Within DFT-LDA, the point defect Bi_{Se} in MoSeTe [P-6m2] (substituted fraction x = 1/8) (remark: doubtful: it includes the strain energy of another functional's geometry) is found to have a substitution energy E_sub of 1.95 eV.
Within GGA-PBE, the point defect Sb_{Ge} in GeSi7 [R3] (substituted fraction x = 1/4) is found to have a substitution energy E_sub of 0.55 eV.
Within PET-OMat-S (machine-learned potential), B incorporated on the Zn sublattice (site 2 of 4) in MgZn₄SSe₄ [R3m, #160] (1/12 substitution) is found to have a substitution energy E_sub of 3.42 eV.
Within GGA-PBE, the point defect Cl_{S} in sphalerite (ZnS) (substituted fraction x = 1/16) (remark: doubtful: it includes the strain energy of another functional's geometry) is found to have a substitution energy E_sub of 1.68 eV.
The point defect P_{O} in BCT-ZnO (substituted fraction x = 1/16) was studied in RPBE (remark: doubtful: it includes the strain energy of another functional's geometry), where its substitution energy E_sub equals 4.68 eV.
The point defect P_{As} in Cu4SbAs [P4mm] (substituted fraction x = 1/4) was studied in PET-OMAD-S (machine-learned potential), where its substitution energy E_sub equals 0.05 eV.
The point defect Ga_{Ti} in TiO2 [Fd-3m] (substituted fraction x = 1/8) was studied in GGA-PBEsol (remark: doubtful: it includes the strain energy of another functional's geometry), where its substitution energy E_sub equals 6.46 eV.
The point defect Si_{In} in InAlN2 [R3m] (substituted fraction x = 1/7) was studied in r2SCAN meta-GGA (remark: doubtful), where its substitution energy E_sub equals -2.20 eV.
Within PET-OMAD-S (machine-learned potential), the point defect Ga_{Al} in zinc-blende AlP [F-43m] (substituted fraction x = 1/16) is found to have a substitution energy E_sub of 0.35 eV.
The point defect Pd_{In} (next to 1 Ga and 3 Se) in In2Ga2SSe3 [P3m1] (substituted fraction x = 1/8) was studied in PBE+D3(BJ) (remark: doubtful), where its substitution energy E_sub equals 1.76 eV.
Fe substituting for Si in Mg2GeSiN4 [P21] (1 in 4) was studied in PET-OMat-S (machine-learned potential), where its substitution energy E_sub equals 4.71 eV.
Within GGA-PBEsol, Sb substituting for Si in Pt2Si [I4/mmm] (1 in 8) is found to have a substitution energy E_sub of 2.15 eV.
Within GGA-PBE, a substitutional vanadium atom in Ta [Im-3m] (substituted fraction x = 1/32) (remark: doubtful) is found to have a substitution energy E_sub of 0.21 eV.
The point defect Hf_{Nb} in TiNbRu4Al2 [R-3m] (substituted fraction x = 1/4) was studied in r²SCAN+SOC, where its substitution energy E_sub equals -0.04 eV.
The point defect Fe_{Ta} in TaMoS2Se2 [P-6m2] (substituted fraction x = 1/4) was studied in MACE-MPA-0 (machine-learned potential) (remark: doubtful: it includes the strain energy of another functional's geometry), where its substitution energy E_sub equals 2.39 eV.
The point defect Ge_{C} in CO2 [P3121] (substituted fraction x = 1/9) was studied in PW91 (remark: doubtful: it includes the strain energy of another functional's geometry), where its substitution energy E_sub equals -1.55 eV.
B substituting for Ge in rutile GeO2 [P42/mnm] (1 in 8) was studied in DFT-LDA, where its substitution energy E_sub equals 2.23 eV.
The point defect Al_{Ge} in Ge3Si3N8 [R3] (substituted fraction x = 1/6) was studied in DFT-LDA (remark: doubtful: it includes the strain energy of another functional's geometry), where its substitution energy E_sub equals -1.61 eV.
Within GGA-PBE, the point defect Na_{Hf} in HfTiBN [R3m] (substituted fraction x = 1/7) is found to have a substitution energy E_sub of 5.09 eV.
Within DFT-LDA, the point defect In_{Si} (site 2 of 3) in Sn2Si3Ge5 [Cm] (substituted fraction x = 1/9) (remark: doubtful) is found to have a substitution energy E_sub of 0.19 eV.
Within RPBE, the point defect C_{N} (next to 3 Al and 3 Sc) in ScInAlN3 [P3m1] (substituted fraction x = 1/12) (remark: doubtful: it includes the strain energy of another functional's geometry) is found to have a substitution energy E_sub of 3.23 eV.
Within GGA-PBEsol, the point defect P_{O} (3-fold site) in InGaO3 [P63/mmc] (substituted fraction x = 1/18) (remark: doubtful: it includes the strain energy of another functional's geometry) is found to have a substitution energy E_sub of 5.97 eV.
The point defect I_{Te} (site 6 of 6) in MgZn5Te6 [P1] (substituted fraction x = 1/12) was studied in SevenNet-0 (machine-learned potential), where its substitution energy E_sub equals -0.22 eV.
Within PBE+D3(BJ), the point defect P_{N} (site 3 of 6) in AlB5N6 [Cm] (substituted fraction x = 1/24) (remark: doubtful: it includes the strain energy of another functional's geometry) is found to have a substitution energy E_sub of 4.26 eV.